1. Ag at the fcc Cu Σ9 (114)[1-10] symmetric tilt GB, substituting on the most open Cu site, one solute atom per 1.08 nm²: DFT-r2SCAN (remark: this method missed its lab check) segregation energy from substitutional solution in bulk copper (negative when the solute is bound) -0.50 eV